DFT results

At the r2SCAN+rVV10 level, the reaction Mo(PhEt)2 → C16H19Mo* + H* (by C-H scission; Mo(PhEt)2 = bis(ethylbenzene)molybdenum) at a full inhibitor layer of butanethiol (bound by BuSH → C4H9S* + ½ H2; 6.1 per nm²), less one molecule per cell, on pristine W(110) (surface cell area 1.48 nm²) (remark: an unconfirmed saddle; the reference layer relaxed to a lower form) shows a transition-state Bader charge of the reacting W atom of 0.27 e, a transition-state Bader charge of the reacting C atom of -0.21 e and a transition-state Bader charge of the reacting H atom of -0.20 e.
According to r2SCAN+rVV10, bis(ethylcyclopentadienyl)ruthenium adsorbed on a full inhibitor layer of 1,3-diisopropylimidazol-2-ylidene (bound by IiPr → C9H15N2* + ½ H2; 1.7 per nm²), less one molecule per cell, on bare TiN(100) (1.78 nm² cell) (remark: not checked against measurements; its electronic state is in doubt) has a non-dissociative adsorption energy (negative if bound) of -1.18 eV.
At the ωB97M-V//r2SCAN+rVV10 level, the reaction OH* + OctPO3H2 → C8H18O3P* + H2O (with further changes of bonds; OctPO3H2 = octylphosphonic acid) on a-HfO₂ slab with 6.7 surface OH per nm² (surface cell area 2.39 nm²) (remark: not checked against measurements; one patch of a glass that a learned potential made; the gaseous product is hardly bound there) shows a reaction energy with the products still adsorbed, referenced to the separated reactants of -2.25 eV.
At the RPBE//r2SCAN+rVV10 level, the reaction Ru(dmbd)(CO)3 → Ru(CO)3* + dmbd* (Ru(dmbd)(CO)3 = tricarbonyl(2,3-dimethylbutadiene)ruthenium) on (0001) surface of ruthenium with all fcc hollow sites occupied by hydrogen atoms (surface cell area 1.01 nm²) (remark: not checked against measurements) shows a reaction energy with the products still adsorbed, referenced to the separated reactants of 1.08 eV.
According to transition-state theory on optB88-vdW//r2SCAN+rVV10, the reaction [C4H11O3Si]* + HfCp(NMe2)3 → NMe2* + [C4H11O3Si]Hf(C5H5)(NMe2)2* (HfCp(NMe2)3 = (cyclopentadienyl)tris(dimethylamido)hafnium) at a full inhibitor layer of butyltrihydroxysilane (bound by Si(nBu)(OH)3 → SiC4H11O3* + ½ H2; 5.4 per nm²) on pristine Cu(111) (A = 1.48 nm², P = 10 Pa) (remark: not checked against measurements; a surface atom is drawn up, over an unknown barrier; an inhibitor lifts off the surface, over an unknown barrier; from a constrained structure, not a true saddle; the reference layer relaxed to a lower form; with estimated vibrations) has a common logarithm of the forward reaction rate coefficient (per second, from the adsorbed state) at 250 °C of -23.6.
At the transition-state theory on rev-vdW-DF2//r2SCAN+rVV10 level, bis(1-dimethylamino-2-propoxo)nickel adsorbed on a-SiO₂ slab with 4.1 surface OH per nm² (A = 1.45 nm², P = 10 Pa) (remark: not checked against measurements; one patch of a glass that a learned potential made; the slab has a lower form) shows a log10 of the equilibrium fractional coverage by the intact molecule at 250 °C, ignoring reactions of 0.0.
At the transition-state theory on rev-vdW-DF2//r2SCAN+rVV10 level, the reaction Hf(NMe2)4 → Hf(NMe2)3* + NMe2* (Hf(NMe2)4 = tetrakis(dimethylamido)hafnium) at a full inhibitor layer of 3-hexyne (bound by hexyne → C6H9* + ½ H2; 3.2 per nm²), less one molecule per cell, on uncovered cubic TaN(100) in a distorted form (A = 1.54 nm², P = 10 Pa) (remark: not checked against measurements; from a constrained structure, not a true saddle; its electronic state is in doubt; the ideal slab's distortion is peculiar to this cell; with estimated vibrations) shows a common logarithm of the forward reaction rate coefficient (per second, from the adsorbed state) at 250 °C of -6.6.
According to transition-state theory on r2SCAN+rVV10, the reaction Ru(EtCp)* + H2 → RuH(EtCp)* + H* (with that H on an atom that held the fragment) on amorphous Ta₂O₅ surface with an OH density of 4.7 nm⁻² and chemisorbed O-Ru(EtCp)* formed when Ru(EtCp)(dmpd) reacts at O-H* and releases Hdmpd (A = 1.27 nm², P = 10 Pa) (remark: not checked against measurements; one patch of a glass that a learned potential made; the precursor's own reaction is doubtful; the slab has a lower form) has a log10 of the reverse rate constant in s⁻¹ at 250 °C of 7.9.